## ZrSiO4 (I41/amd), Y on Zr's site next to Y on Zr's site, charge -1, spin 1/2, about Cs symmetry, nucleus: Si with 4 O at 1.58 to 1.68 Å, 1.68 Å from the atom with the most spin
PBEsol on HSE06 geometries results
remark: the isotropic part lacks core polarization
A_iso(²⁹Si): 18.8 MHz
axial spin-dipolar term b of the ²⁹Si A-tensor (A∥ = a_iso + 2b): -0.47 MHz

## cubic diindium trioxide, F-Ga pair (F_i–Ga_In), charge 0, spin 1/2, on the In site with 6 O at a mean 2.18 Å, about C1 symmetry, nucleus: In with 6 O at 2.13 to 2.24 Å, 4.47 Å from the atom with the most spin
r2SCAN on HSE06 geometries results
indium-115 quadrupole coupling constant eQV_zz/h: 130 MHz
Voronoi atomic spin population ρ: 0.002 electrons